Simulation summary

With DFT-HSE06, we obtain for interstitial H in amorphous In-Zn oxide (In:Zn = 1:2) (156-atom sample no. 7) (remark: a learned potential made the glass; the activation energy is too high, to judge by measurements; corrected for the glass's own relaxation) a percolation threshold energy for long-range hopping above the most stable site, charge state +1 of 1.00 eV.
With DFT-r2SCAN, we obtain for H_i in a-In-Sn-Zn-O (In:Sn:Zn = 1:1:1) (number of atoms: 150, sample index: 3) (remark: a learned potential made the glass; the activation energy is too high, to judge by measurements on In-Ga-Zn oxides) a percolation threshold energy for long-range hopping above the most stable site, charge state +1 of 1.04 eV.
With DFT-r2SCAN, we obtain for a-Ga-Zn-O (Ga:Zn = 2:1) containing an H_i defect (number of atoms: 168, sample index: 7) (remark: a learned potential made the glass; the activation energy is too high, to judge by measurements) a percolation threshold energy for long-range hopping above the most stable site, charge state +1 of 1.00 eV.
Calculations on hydrogen interstitial (H_i) in amorphous SnO2 (number of atoms: 156, sample index: 4) with DD-PBE0 (remark: a learned potential made the glass; the activation energy is too high, to judge by measurements on In-Ga-Zn oxides) yield a percolation threshold energy for long-range hopping above the most stable site, charge state +1 of 1.18 eV.
With DD-PBE0, we obtain for interstitial H in amorphous In-W oxide (In:W = 5:1) (165-atom sample no. 1) (remark: a learned potential made the glass; the activation energy is too high, to judge by measurements on In-Ga-Zn oxides) a percolation threshold energy for long-range hopping above the most stable site, charge state +1 of 1.40 eV.
With HSE06 (relaxed in HSE06), we obtain for H_i in a-In-Ga-Mg-O (In:Ga:Mg = 1:1:1) (number of atoms: 154, sample index: 2) (remark: a learned potential made the glass; the activation energy is too high, to judge by measurements on In-Ga-Zn oxides) a percolation threshold energy for long-range hopping above the most stable site, charge state +1 of 1.09 eV.
With DFT-HSE06, we obtain for H_i in a-In-Sn-Zn-O (In:Sn:Zn = 3:1:2) (sample average) (remark: a learned potential made the glass; the activation energy is too high, to judge by measurements on In-Ga-Zn oxides) a percolation threshold energy for long-range hopping above the most stable site, charge state +1 of 1.18 eV.